First-principles data

[DFT-r2SCAN] YRuZn in Pnma: interband ε_2 at 3 eV = 14, interband ε_2 at 5 eV = 5.2
[DFT-r2SCAN] MoRu₅ in Cm: interband ε_2 at 3 eV = 37, interband ε_2 at 5 eV = 11
[DFT-r2SCAN] HfZrN2 in P63/mmc: interband ε_2 at 3 eV = 7.8, interband ε_2 at 5 eV = 7.8
[DFT-r2SCAN] Gd₃ZnO in Pm3̄m: interband ε_2 at 3 eV = 11, interband ε_2 at 5 eV = 5.3
[DFT-r2SCAN] HfPd₂Pt₅ in Fmmm: interband ε_2 at 3 eV = 12, interband ε_2 at 5 eV = 8.2
[DFT-r2SCAN] Ba₆O₅F in C2/m: interband ε_2 at 3 eV = 0.02, interband ε_2 at 5 eV = 1.4
[DFT-r2SCAN] ZrTa5Nb4 in P4/mmm: interband ε_2 at 0.5 eV = 119, interband ε_2 at 0.75 eV = 46, interband ε_2 at 1 eV = 22, interband ε_2 at 1.25 eV = 15, interband ε_2 at 1.5 eV = 12, interband ε_2 at 2 eV = 10
[DFT-r2SCAN] TaFe4In in F-43m: interband ε_2 at 3 eV = 17, interband ε_2 at 5 eV = 8.3
[DFT-r2SCAN] RuRh2Au in P4/mmm: interband ε_2 at 3 eV = 17, interband ε_2 at 5 eV = 4.8
[DFT-r2SCAN] Sc₂InP in R3̄m: interband ε_2 at 0.5 eV = 11, interband ε_2 at 0.75 eV = 12, interband ε_2 at 1 eV = 14, interband ε_2 at 1.25 eV = 19, interband ε_2 at 1.5 eV = 16, interband ε_2 at 2 eV = 16
[DFT-r2SCAN] Ca₂TiPt₇P₃ in I4̄m2: interband ε_2 at 3 eV = 15, interband ε_2 at 5 eV = 6.9
[DFT-r2SCAN] Au₇Sb in C2/m: interband ε_2 at 0.5 eV = 80, interband ε_2 at 0.75 eV = 69, interband ε_2 at 1 eV = 58, interband ε_2 at 1.25 eV = 35, interband ε_2 at 1.5 eV = 25, interband ε_2 at 2 eV = 16
[DFT-r2SCAN] LaPdCuSi₂ in I4̄m2: interband ε_2 at 0.5 eV = 22, interband ε_2 at 0.75 eV = 27, interband ε_2 at 1 eV = 20, interband ε_2 at 1.25 eV = 12, interband ε_2 at 1.5 eV = 14, interband ε_2 at 2 eV = 11
[DFT-r2SCAN] ScRuB₂ in Pnma: interband ε_2 at 0.5 eV = 53, interband ε_2 at 0.75 eV = 24, interband ε_2 at 1 eV = 16, interband ε_2 at 1.25 eV = 22, interband ε_2 at 1.5 eV = 27, interband ε_2 at 2 eV = 22
[DFT-r2SCAN] ThCr₂Si₂ in I4/mmm: interband ε_2 at 3 eV = 16, interband ε_2 at 5 eV = 10
[DFT-r2SCAN] Sc₃Ni₂Ir in P4/mmm: interband ε_2 at 0.5 eV = 37, interband ε_2 at 0.75 eV = 44, interband ε_2 at 1 eV = 31, interband ε_2 at 1.25 eV = 19, interband ε_2 at 1.5 eV = 13, interband ε_2 at 2 eV = 8.1